Calculated properties

- LiAgFeTe2 in C2/m, under 6 GPa pressure: GGA-PBEsol (remark: not the ground state) relative volume variation -12.64 %
- manganese(III) orthophosphate in Cmcm, under biaxial strain of +2% in the (001) plane: GGA-PBE unit cell dimension a 5.394 Å, length of lattice vector b 7.960 Å, c 6.422 Å, density 3.611 g/cc, ⟨dNN⟩ 1.609 Å, shortest bond length from P to its first coordination sphere 1.543 Å [experiment: unstrained MnPO4 (purpurite, Pnma): density = 3.4 g/cm³]
- ordered Sc0.5In0.25Al0.25N in Cmmm, -1% [100] uniaxial strain: GGA-PBE (remark: doubtful) CBM effective mass 0.29 m0
- SiGe5P8 in Pm: GGA-PBE volume per atom 23 Å³/atom
- TaNbN2 in Pmm2: PET-OMat-S (machine-learned potential) lowest zone-centre optic mode frequency (negative when imaginary) 198.4 cm-1
- BaPO3 in P2_1/c, +3% strain along [100], no Poisson relaxation: GGA-PBE direction-averaged hole mass mh (harmonic mean) 3.443 m0, E_strain 3.063 meV/atom, applied uniaxial stress (σ > 0 for tension) 1.884 GPa
- Cd3BeS3Se in P3m1: GGA-PBE CBM effective mass 0.14 m0
- MoReS4, sheet, isotropic in-plane strain of -1.6%: GGA-PBE electron work function 4.5 eV
- HfMoTiN3 in Imm2, under biaxial strain of +3% in the (001) plane: GGA-PBE largest Mo–ligand distance in the first coordination shell 2.295 Å, lattice strain perpendicular to the (001) planes -2.665 %
- Ge2Si3 in R3m, +1.2% biaxial strain in the (0001) plane: Tersoff (force field) E_strain 3.765 meV/atom, direction-averaged in-plane stress σip (positive for tension) 2.352 GPa
- TaTiN2 in P-6, under biaxial strain of +1.5% in the (0001) plane: GGA-PBEsol unit cell dimension a 5.189 Å, c 5.637 Å, density 9.735 g/cc, ⟨dNN⟩ 2.068 Å, shortest bond length from Ti to its first coordination sphere 2.125 Å, largest Ti–ligand distance in the first coordination shell 2.134 Å
- Ga3P2As in P3m1: DFT-LDA volume per atom 21 Å³/atom
- ordered KTa0.5Nb0.5O3 in Pmm2: GGA-PBEsol (remark: doubtful: it includes the strain energy of another functional's geometry) formation energy per atom -2.7 eV/atom
- lanthanum yttriate in P-3m1, under biaxial strain of -1.6% in the (0001) plane: PET-OMAD-S (machine-learned potential) (remark: doubtful: it relaxed to a cell whose proportions differ from the given one's by over 8%) volume per atom 15 Å³/atom
- h-BN in P63/mmc, +3.6% shear strain between [1-100] and [11-20]: MS2 (remark: doubtful) direction-averaged hole mass mh (harmonic mean) 1.049 m0
- Hf3S4Se2 in P-3m1: PBE+D3(BJ) lowest zone-centre optic mode frequency (negative when imaginary) 19.91 cm-1
- YTaAg3Ga3 in P-4m2, under biaxial strain of +1% in the (110) plane: GGA-PBEsol (remark: doubtful) electronic DOS in a window of about ±0.2 eV centered on the Fermi energy 0.544 states/eV per atom
- ordered In0.5Ga0.25Al0.25Sb in Pmm2, +3% [010] uniaxial strain: GGA-PBEsol volume per atom 32 Å³/atom
- CoNiBr4, sheet, isotropic in-plane strain of +1.5%: GGA-PBE net spin moment 0.8 Bohr magnetons per atom
- gadolinium disilicate in C2/m: PBE+U unit cell dimension a 7.023 Å, length of lattice vector b 9.214 Å, c 4.802 Å, angle β between the conventional lattice vectors a and c 101.6 degrees
- LuAl3O6 in R3, under biaxial strain of +0.75% in the (11-20) plane: GGA-PBE c 13.52 Å, density 5.854 g/cc, ⟨dNN⟩ 1.922 Å, shortest bond length from Lu to its first coordination sphere 2.136 Å, largest Lu–ligand distance in the first coordination shell 2.375 Å, lattice strain perpendicular to the (11-20) planes -0.534 %
- ZrSnP2Cl2, sheet: HSE06 hybrid DFT calculated band gap Eg 1.1 eV
- TaSbO5 in P2/m: GGA-PBEsol formation energy per atom -2.1 eV/atom
- cubic trilithium bismuthide: MACE-MPA-0 (machine-learned potential) volume per atom 19 Å³/atom